Q: What does GW (G0W0 from HSE06) give for RbScO2 in I-42d (on the lattice of RbAlO2)?
A: The calculated smallest direct gap is 6.616 eV.

Task: estimate the HSEsol+SOC result for ordered Sn₀.₂₅Ge₀.₁₂₅Si₀.₆₂₅ in Cmm2, orthorhombic.
Answer: calculated smallest direct gap 0.557 eV and hole mass (harmonic mean over directions) 0.159 m_e

Task: estimate the DFT (PBEsol) result for Mg₂CdZnS₄ in P4̄m2, tetragonal.
Answer: calculated smallest direct gap 2.233 eV

Task: estimate the optPBE-vdW result for MgCdZnSe₃ in Imm2, orthorhombic.
Answer: calculated smallest direct gap 1.173 eV

Task: estimate the HSE06 hybrid DFT result for Li₃MoO₃F₃ in R3, rhombohedral (pressurized to 6 GPa).
Answer: calculated smallest direct gap 5.793 eV

Task: estimate the DD-PBE0 result for In2Al3As3P2 in Imm2.
Answer: calculated smallest direct gap 1.748 eV

Task: estimate the B1WC result for ScInO₃ in P6₃/mmc, hexagonal.
Answer: calculated smallest direct gap 3.730 eV

Q: What does SCAN give for In2Al5As5Sb2 in R3m?
A: The calculated smallest direct gap is 0.727 eV.

Task: estimate the HSE12s+SOC result for LiSn₂I₅ in C2, monoclinic.
Answer: calculated smallest direct gap 1.731 eV

Q: What does HSEsol give for CsRb₂BiF₆ in R3, rhombohedral (ε_biax = +1% in the (0001) plane, all other strains zero)?
A: The calculated smallest direct gap is 6.200 eV, the energy relative to the unstrained cell is 1.028 meV/atom and the mean in-plane stress, positive in tension is 0.692 GPa.

Task: estimate the DD-RSH-CAM result for KAuCl₂ in R3̄m, rhombohedral.
Answer: calculated smallest direct gap 7.914 eV

Task: estimate the evGW@r2SCAN result for hexagonal MoSi₂.
Answer: calculated smallest direct gap 0.802 eV